Simulation summary

hexagonal AtLi10N3 (P-6m2, No. 187) by DFT (r2SCAN) => E_f -0.6 eV/atom